DFT results

We ran TPSS on CoFe (R-3m, no. 166) (in the unit cell of IrCo) and found that its net moment is 2.2 μB per atom. In experiments on unstrained CoFe (CsCl type (B2), Pm-3m), the saturation moment per atom is 2.35 μB (atomically ordered). When Ni4LuSrO7 (Cmc21, no. 36) is calculated with PBE+U, the net moment is 0.1 μB per atom. We ran DFT (LDA) on Pt2Co3Mn3 (P4mm, no. 99) (under uniaxial strain of +2.4% in the [110] direction) (remark: not the ground state) and found that its net moment is 2.0 μB per atom. We ran RPBE on MnReYbSb2 (P3m1, no. 156) and found that its net moment is 0.5 μB per atom. We ran DFT (r2SCAN) on TaRuSr2O6 (P4/mmm, no. 123) and found that its net moment is 0.1 μB per atom. We ran DFT (PBEsol) on Ru3VZr2Si3 (Amm2, no. 38) and found that its net moment is 0.1 μB per atom. When TiW3Co8 (P-4m2) (on the lattice of TiNb3Co8) is calculated with DFT (r2SCAN) (remark: doubtful), the net moment is 1.1 μB per atom. We ran DFT (PBE) on NiCo3Fe4 (I4/mmm, no. 139) (+1.2% (100) biaxial strain) and found that its net moment is 2.1 μB per atom. When Pd7Co2Fe3 (P-4m2, no. 115) is calculated with RPBE, the net moment is 1.3 μB per atom. When Sn2NiFe (P6/mmm, no. 191) (at p = 3 GPa) is calculated with PW91, the net moment is 0.5 μB per atom. When NiAlLa2O6 (P4/mmm, no. 123) (-1% (001) biaxial strain) is calculated with DFT (r2SCAN), the net moment is 0.0 μB per atom. We ran hybrid DFT (HSE06) on IrMo3O8 (R-3, no. 148) ((0001) plane strained biaxially by -2.4%, remaining dimensions unchanged) and found that its net moment is 0.4 μB per atom. We ran DFT (PBE) on MnAs2O6 (P-31m, no. 162) and found that its net moment is 0.6 μB per atom. When Fe8Zn5B4 (Cmmm) is calculated with DFT (PBE), the net moment is 0.5 μB per atom. When CoSr2B2O6 (P21/c, no. 14) is calculated with DFT (r2SCAN), the net moment is 0.0 μB per atom. When a free-standing 2D crystal of CoCl2 (-1.5% uniaxial strain along the shortest lattice vector) is calculated with DFT (PBE), the net moment is 1.0 μB per atom. When Al2YTiO6 (P4/mmm, no. 123) (in the unit cell of LuYAl2O6) is calculated with revPBE, the net moment is 0.1 μB per atom. We ran DFT (r2SCAN) on CrNaCsF6 (Imma, no. 74) and found that its net moment is 0.0 μB per atom. We ran DFT (PBE) on Ti2Mo2CN3 (P3m1) (-0.5% uniaxial strain along [0001]) (remark: doubtful) and found that its net moment is 0.1 μB per atom. When PtMn3 (Pm-3m, no. 221) is calculated with LDA (VWN) (remark: not the ground state), the net moment is 0.3 μB per atom. When Pb2TiBeSr (P4/nmm, no. 129) (+1.5% (001) biaxial strain) is calculated with MS2 (remark: doubtful), the net moment is 0.4 μB per atom. We ran DFT (PBE) on FeAu2ScO4 (C2/m, no. 12) ((001) plane strained biaxially by +1%, remaining dimensions unchanged) and found that its net moment is 0.0 μB per atom. When RuHfSr2O6 (I4/m, no. 87) (under uniaxial strain of +2.4% in the [100] direction) is calculated with DFT (PBEsol), the net moment is 0.2 μB per atom. We ran DFT (PBE) on GaCuWCr (P4mm, no. 99) (at p = 12 GPa) and found that its net moment is 0.0 μB per atom.